Computed values

r2SCAN + Kubo-Greenwood on PBEsol geometries predicts that randomly distributed substitutional N on C sites in WC [P-6m2, hexagonal] (concentration 6% on the carbon sublattice, 2.9 per 100 sites overall, frozen ions, orientationally averaged) (remark: not checked against measurements; over 15% unsure, as the sampled cells differ; the extrapolation to zero broadening is over 20% unsure; the cells have too few levels near the Fermi level for a sure extrapolation; may be somewhat high, as the method gives the perfect crystal a resistivity too) has a residual electrical resistivity of 4.7 μΩ-cm and a ρ_res/c (c = defect concentration) of 1.6 μΩ cm per % of sites.